Computed values

Q: What does r2SCAN meta-GGA give for a pair made of a silicon vacancy and arsenic at the silicon position ($\mathrm{V_{Si}}$–$\mathrm{As_{Si}}$) in alpha-quartz silicon(IV) oxide in P3$_{2}$21 (charge -3, atom: As with 4 O at 1.61 to 1.75 Å, part of the defect)?
A: The ground-state partial charge on arsenic from Bader analysis is 2.68 e.

Q: What does r2SCAN with semicore states give for a Ga atom (bonded to 4 O at 1.81 to 1.88 Å) in low-density amorphous InGaZnO$_{4}$ (4.75 g/cm³) (sample 8, generated by quenching, no defect introduced) (remark: such values missed their lab check; a learned potential made the glass)?
A: The nuclear quadrupole coupling constant C_Q of ⁷¹Ga is 20.0 MHz.